HISS + one-dimensional multiphonon theory with HSE06 coupling predicts that Re replacing Si (Re(Si)) in β-silicon nitride (P63/m) (μ_tot(q = -1) = 0 μB, μ_tot(q = -2) = 1 μB, q = -2 in a metastable atomic configuration) (remark: one charge is never the lowest (negative U); the carrier changes its orbital on the way; from an extrapolated curve; such values missed their lab check badly, and real capture can be far faster) has a direct multiphonon electron capture cross-section at room temperature, charge state -1 of 1.4e-17 cm².
PBE0-D3(BJ)//ωB97X-D3(BJ) gives the vapor-phase elimination of atomic Br from SiHFBr2 to give SiHFBr (remark: not checked against measurements) a bond dissociation energy D_0 of 3.98 eV.
PBE0-D3(BJ) gives the gas-phase reaction Be(OEt)2 → BeH(OEt) + MeCHO (remark: not checked against measurements) a ΔH_298K for the reaction of 203.9 kJ mol⁻¹ and a reaction entropy at a temperature of 298 K and a pressure of 1 bar of 163 J/(mol K).
B2GP-PLYP-D3(BJ)//ωB97X-D3(BJ) predicts that the gas-phase dissociative electron attachment e⁻ + GeCl2(NEtMe) → GeCl2⁻ + NEtMe (remark: not checked against measurements) has a thermodynamic threshold energy at 0 K of -0.13 eV.
r2SCAN+rVV10 predicts that the etch step CCl4(g) → CCl3 (on 1 Ga and 1 O) + Cl (on 2 Zn) (CCl4 breaking its C-Cl bond) on pristine amorphous InGaZnO4 surface (1.16 nm² surface cell) (remark: not checked against measurements; one patch of a glass that a learned potential made) has an adsorption energy E_ads prior to reaction, with negative values for exothermic adsorption of -1.04 eV and a reaction energy relative to the separated reactants of -3.05 eV.
harmonic transition-state theory on optB88-vdW//rev-vdW-DF2 predicts that the reaction Ti(NH2)(Cp)* → Ti(Cp)* + NH2* on N/Ti-terminated TiN(100) (remark: the same calculation in rev-vdW-DF2 missed its lab check on barriers) has a lg(k_fwd/s⁻¹) at 200 °C of -6.1, a lg(k_fwd/s⁻¹) at 300 °C of -2.7, a lg(k_fwd/s⁻¹) at 400 °C of -0.3 and a log10 of the site-normalized backward rate constant in s⁻¹ at unit coverages, 300 °C of 10.6.
scalar-relativistic r2SCAN predicts that an isolated pair of neutral Cu and Kr atoms (lowest electronic state found, positive if the Kr end is positive) has an electric dipole moment μ(r = 1.2 Å) of 2.32 D, an electric dipole moment μ(r = 1.3 Å) of 2.48 D, an electric dipole moment μ(r = 1.4 Å) of 2.66 D, an electric dipole moment μ(r = 1.5 Å) of 2.83 D, an electric dipole moment μ(r = 1.6 Å) of 2.97 D and an electric dipole moment μ(r = 1.8 Å) of 3.11 D.
r2SCAN+rVV10 on rescaled rev-vdW-DF2 geometries gives Ti substituting for one Ta atom at a depth of 4.2 Å in Si-terminated TaSi2(10-12) (remark: the same calculation in rev-vdW-DF2 missed its lab check on pure metals) a reaction energy ΔE for host + Ti(s) → Ti-substituted host + Ta(s) of -0.17 eV.
r2SCAN + T-matrix and Boltzmann transport predicts that Si replacing Ga (Si(Ga)) in corundum-type gallia (defects of charge +1 at 1×10²⁰ cm⁻³, no scattering by free electrons or holes, mean over crystal directions) (remark: this method missed its lab check on dopants that give free carriers; the defect's scattering is probably a little low) has a suppression of the phonon thermal conductivity at room temperature of 5.9 % and an added lattice thermal resistivity Δ(1/κL) at room temperature of 3.9 m K/kW.
PBE0-D3(BJ)//ωB97X-D3(BJ) predicts that dissociative ionization of gaseous GaH(NH2)2 into Ga(NH2)2 + H⁺ + 2 e⁻ by electron impact (remark: not checked against measurements) has a thermodynamic threshold energy at 0 K of 17.04 eV.
ωB97X-D3(BJ) gives gaseous ZrF4(AsH3) (name: (arsine)tetrafluorozirconium) a shortest distance from the central zirconium atom to a ligand fluorine atom of 1.907 Å, a longest Zr–F distance from the central atom to a ligand of 1.917 Å, a distance between Zr and As of 2.972 Å, a minimum bond angle θ(As–Zr–F) of 78 deg, a maximum As-Zr-F angle of 180 deg and a smallest angle subtended at zirconium by two bonded fluorine atoms of 102 deg.
RPBE//rev-vdW-DF2 gives CCHC on the (111) surface of rhodium precovered with 13.9 oxygen atoms per nm² (surface cell area 1.01 nm²) (remark: the same calculation in rev-vdW-DF2 missed its lab check on clean surfaces; the surface itself rearranges; the layer rearranges into a higher form than its reference, and a lower one may exist; an adsorbed state may be short-lived) an E_f (vs. CH4(g), H2(g)) of 8.73 eV and a change in adsorbate binding energy from the clean surface (positive = weakened, negative = strengthened) of 3.83 eV.